Calculated properties

crystal, symmetry, functional, remark, total magnetic moment per atom [μB per atom]
VCu2CsTe4, "Ama2, orthorhombic", PBE, -, 0.00
pyrite IrS2, -, PBE, -, 0.00
Pd3GdSi2, "Imma, orthorhombic", r2SCAN, -, 0.00
Re5V3, "Cmmm, orthorhombic", PBE, -, 0.00
InBaKP2, "Cmc21, orthorhombic", PBE, -, 0.00
IrLiS2, "R-3m, rhombohedral", r2SCAN, -, 0.00
Th2AcPS4, "P212121, orthorhombic", r²SCAN+rVV10, -, 0.00
FeReCeB6, "Pmmm, orthorhombic", r2SCAN, -, 0.00
VSrBaO4, "I4mm, tetragonal", r²SCAN+U, -, 0.00
AgK2As, "Cmcm, orthorhombic", r2SCAN, -, 0.00
TcNiAc2O6, "P4/mbm, tetragonal", r²SCAN+U, -, 0.00
ThLaPSe3, "Pc, monoclinic", r²SCAN+rVV10, -, 0.00
PdAgO3, "Cmmm, orthorhombic", PBEsol, -, 0.00
Li17PO7, I4mm, r2SCAN, -, 0.00
PdWP8, "P-31c, trigonal", r2SCAN, -, 0.00
OsScPb2O6, "C2/m, monoclinic", r²SCAN+rVV10, -, 0.00
GaIrOsMn, "F-43m, cubic", r2SCAN, -, 0.00
Ta2N, Pnnm, PBE, -, 0.00
Tc2FeO8, "C2/m, monoclinic", r²SCAN+rVV10, the magnetic order is undecided, 0.36
PtLuI, "R-3m, rhombohedral", r²SCAN+D3, -, 0.00
AlLuSi, "Cmcm, orthorhombic", r2SCAN, -, 0.00
VPO4, "I-4, tetragonal", r²SCAN+U, -, 0.33
HgCrB2F8, "P-1, triclinic", r²SCAN+rVV10, -, 0.00
AlNi9Fe3Li2P6, "P-6, hexagonal", r2SCAN, -, 0.32
Fe2P2O7, "P-1, triclinic", r2SCAN, -, 0.00
TiZr2I6, "P-1, triclinic", r²SCAN+rVV10, -, 0.00
MgBaSe2, "R-3m, rhombohedral", r²SCAN+rVV10, -, 0.00
Pt2BaRb2Te4, "Immm, orthorhombic", r²SCAN+rVV10, -, 0.00
InNaPo2, "Pna21, orthorhombic", r²SCAN+rVV10, -, 0.00
Bi3AuSr5, "P63/mcm, hexagonal", r2SCAN, -, 0.00
Fe2Cs3Cl9, "P-3m1, trigonal", r²SCAN+U+rVV10, -, 0.00
β′-AgMg, -, PBE, -, 0.00